Simulation summary

Crystal, Space group, Case, Theory, Remark, Result
SrGaN, P4/nmm, -, DFT (LDA), -, softest optical mode frequency at q = 0 (negative if unstable) 71.07 cm-1
B₅N₄Sb, #119, -, GFN1-xTB (tight binding), -, mean atomic volume 8 A^3/atom
ordered W₁.₅Mo₀.₅Ru, #65, -, hybrid DFT (HSE06), -, softest optical mode frequency at q = 0 (negative if unstable) -61.82 cm-1
Au₂IrHf, #123, -, rSCAN, -, N(E) within ~0.2 eV of E_F 0.687 states/eV per atom; ⟨v_F⟩ 3.483 10⁵ m/s
Sr2AuP, Fm-3m, -, SOGGA11, -, heat of formation -0.8 eV atom⁻¹
AlB₄N₅, #82, external pressure of 8 GPa, DFT (r2SCAN), -, lattice constant a 5.899 Å; lattice constant c 3.765 Å; ρ_calc 3.555 g cm⁻³; mean NN distance 1.586 Å; shortest N–neighbor distance in the first coordination shell 1.556 Å; maximum first-shell bond length around nitrogen 1.608 Å
ordered Sn₀.₅Ge₀.₂Si₀.₃, #44, -, BEEF-vdW, -, heat of formation 0.1 eV atom⁻¹
CdPb₃Te₄, #47, under biaxial strain of +1% in the (001) plane, DFT (r2SCAN), -, elastic strain energy 1.735 meV per atom; ⟨σ_∥⟩ (tension positive) 0.824 GPa
CGe6Si, P3m1, -, DFT (r2SCAN), -, N(E) within ~0.2 eV of E_F 0.074 states/eV per atom
Al₂TeSe₄, #87, -, SOGGA, "doubtful: the k-points may have missed a band edge, or a crossing of bands", CBM effective mass 0.79 m₀
AuHfSc₂, #123, -, OFR2, -, N(E) within ~0.2 eV of E_F 1.092 states/eV per atom; ⟨v_F⟩ 2.659 10⁵ m/s
ordered Ca₃In₀.₅Ga₀.₅O, #225, external pressure of 2 GPa, DFT (r2SCAN), -, N(E) within ~0.2 eV of E_F 0.671 states/eV per atom